Simulation summary

Formula	Symmetry	Method	Volume [Å³ per atom]
cubic Cs₂AgAlCl₆	Fm-3m	DFT (PBEsol)	26